* Fe16 Mn7 O32 (space group P-1, #2): r2SCAN+U max. atomic moment 4.13 μB, net magnetization 1.01 T, energy advantage of parallel spin alignment over the best alternative arrangement -200 meV per magnetic atom
* Ga1 Mn3 Ti4 (space group Im-3m, #229): GGA-PBEsol max. atomic moment 0.52 μB, net magnetization 0.09 T, abs(P(EF)) 27 %, energy advantage of parallel spin alignment over the best alternative arrangement 5 meV per magnetic atom
* B2 In3 Ti4 (space group Pm, #6): r²SCAN crystallographic density Dx 6.50 g/cc, formation energy with respect to competing phases 19 meV/atom, cohesive energy of the solid 4.80 eV per atom, electronic DOS g(EF) 0.37 per eV per atom
* Ge2 N4 Ti1 (space group Imma, #74): r²SCAN (remark: the crystal is unstable) energy release (−ΔE) on reactive uptake of O2 7.13 eV per molecule
* Mn3 Mo1 O6 (space group R-3, #148): r2SCAN+U max. atomic moment 4.10 μB, net magnetization 0.50 T, energy advantage of parallel spin alignment over the best alternative arrangement -7 meV per magnetic atom
* Mg2 P2 Zn1 (space group P2_1/m, #11): LAK net magnetization 0.00 μ_B/atom
* FeO3 (space group C2/m): r2SCAN+U net magnetization 0.00 μ_B/atom
* CsIn3Te4 (space group P4/mcc): r2SCAN+rVV10 net magnetization 0.00 μ_B/atom